Formula; Space group; Method; Result
CaPtZn2Ge; Imm2; r2SCAN meta-GGA; "platinum 5d occupation number per atom 9.2; centroid of the occupied Pt 5d PDOS (EF = 0) -3.41 eV; zinc 3d occupation number per atom 10; centroid of the occupied Zn 3d PDOS (EF = 0) -7.53 eV; germanium 4s occupation number per atom 1.7; centroid of the occupied Ge 4s PDOS (EF = 0) -8.99 eV"
monoclinic Ag1 Cl12 Pb5; C2/m, #12; r2SCAN+rVV10; E_form -1.23 eV atom⁻¹
triclinic C13H13FN2O3; P-1, #2; r2SCAN+rVV10 shifted to the HSE06 gap; "calculated absorption onset relative to the band gap 0.06 eV; direct optical absorption onset E_onset at 10 μm⁻¹ 3.34 eV; α at 589 nm (direct transitions only) 0.00 per μm; ideal solar cell efficiency for a 0.5 μm thick absorber with direct absorption only 2.0 %"
tetragonal Ga1 Hf4 Pd1; I422, #97; r2SCAN meta-GGA; "Hf 5d contribution to N(EF) in states per eV per Hf atom 1.01; Pd 4d contribution to N(EF) in states per eV per Pd atom 0.21; Ga 4s contribution to N(EF) in states per eV per Ga atom 0.018; Ga 4p contribution to N(EF) in states per eV per Ga atom 0.28"